crystal; space group; method; result; expt.
Ca3Cu3Ga8; Immm; r2SCAN; "theoretical density 5.79 g cm⁻³; decomposition energy (negative if stable) 19 meV/atom; crystal binding energy relative to isolated atoms 3.32 eV per atom; electronic DOS g(E_F) 0.25 per eV per atom"; -
Al4GeO8; No. 12; r2SCAN; "theoretical density 3.99 g cm⁻³; decomposition energy (negative if stable) 16 meV/atom; crystal binding energy relative to isolated atoms 6.11 eV per atom"; Al4GeO8 (phase not stated): density = 3.63 g/cm³